DFT results

Compound	Functional	Shortest nearest-neighbor distance across the interface [Å]	Interface dipole barrier [eV]
FePt (001) [P4/mmm] on MgAl2O4 (110) [Fd-3m]	r2SCAN+rVV10	2.01	1.08